Calculated properties

compound & space group & system & functional & remark & result \\
\hline
Ag3LaGa2O6 & C2/m & uniaxially strained by -1% along [100] & DFT (LDA) & - & theoretical band-gap energy 1.04 eV \\
La2LuNiAl3Ge2 & Amm2 & uniaxially strained by +3% along [010] & r²SCAN+rVV10 & - & electronic density of states near the Fermi level (within about 0.2 eV) 0.466 states/eV per atom \\
La2MoO6 & I-42m & P = 12 GPa & HSE06+BSE & - & R(589 nm) 13.47 %; RI at 589 nm 2.160 \\
Sr2Pd4As3Pb & P-4m2 & - & DFT-r2SCAN & - & heat of formation -0.76 eV atom⁻¹ \\
BiSbSeTe2 & R3m & - & B1WC & - & theoretical band-gap energy 0.57 eV \\
Rb2LaSbTe3S & Pm & - & AM05 & doubtful & CBM effective mass 0.24 m₀ \\
Hf2Ti2Cd2AlGa & Pmm2 & - & HSE12 & - & theoretical band-gap energy 0.00 eV \\
orpiment (As2S3) & - & under uniaxial strain of -3.6% in the [001] direction, other dimensions fixed & r²SCAN+D3(BJ) & - & CBM effective mass 1.04 m₀ \\
MgAg2SnSe4 & I-42m & - & vdW-DF2 & - & heat of formation -0.54 eV atom⁻¹ \\
Co2Pt2CuRu2 & Pm & - & DFT-r2SCAN & - & electronic density of states near the Fermi level (within about 0.4 eV) 1.004 states/eV per atom; degree of spin polarisation around EF -10.10 %; largest local magnetic moment (spin contribution) 2.063 Bohr magnetons \\
CdMoN2 & P63mc & uniaxially strained by -1% along [0001] & DFT-HSE06 & - & electronic density of states near the Fermi level (within about 0.2 eV) 0.085 states/eV per atom \\
monoclinic WO3 & P21/c & +0.5% biaxial strain in the (010) plane & DFT-HSE06 & doubtful & hole effective mass mh* harmonically averaged over directions 1.716 m₀ \\